DFT results

[HSE] Rb2SnZn2Te4 (space group C2/m): mean distance d_avg of the 14 nearest atoms from the Rb site = 4.076 angstrom
[HISS] V₂IrC (space group R3̄m): density of states within about 0.2 eV of the Fermi energy = 0.490 states/eV per atom, mean carrier speed at the Fermi energy = 4.390 10⁵ m/s
[GGA-PBEsol] Ba₂Sr₂Ag₄Sb₃As (space group Cm) (remark: doubtful: it relaxed to a cell whose proportions differ from the given one's by over 8%): BaSrAg₂Sb₂–BaSrAg₂As₂ mixing energy (P3̄m1 endmembers as reference) = 8.246 meV per atom
[AM05] LiIrNiGa (space group Imm2): density of states within about 0.4 eV of the Fermi energy = 0.389 states/eV per atom
[r²SCAN] Hf₂Zr₄TiVN₄ (space group Imm2): volume per atom = 14.7 Å^3/atom
[r2SCAN+rVV10] Sn₂Ge₂Se₃Te (space group Pm), +4.5% uniaxial deformation along [010], cell otherwise fixed (remark: without LO-TO splitting): highest phonon wavenumber at q = 0 (without LO–TO splitting) = 211 cm^-1
[PET-OMAD-S+D3(BJ) (machine-learned potential)] InGa4PAs4 (space group R3m), +1.5% biaxial strain in the (0001) plane: volume per atom = 23.0 Å^3/atom
[DFT-LDA] BaSrB₂O₅ (space group P1): computed smallest direct gap = 4.105 eV
[DFT-LDA] TaNbW₈Mo₂ (space group P1̄) (remark: doubtful: it includes the strain energy of another functional's geometry): NbW₄Mo–TaW₄Mo mixing energy (C2/m endmembers as reference) = 0.038 meV per atom
[optB88-vdW] V₆CN₅ (space group Amm2): density of states within about 0.4 eV of the Fermi energy = 0.214 states/eV per atom
[GGA-PBEsol] ScAlO₃ (space group P2₁/m), under biaxial strain of +3% in the (100) plane, other dimensions fixed: total (electronic + ionic) dielectric constant = 12.3
[MS-PBEl] Sc2C (space group Fd-3m), on the lattice of Hf2C: density of states within about 0.4 eV of the Fermi energy = 0.558 states/eV per atom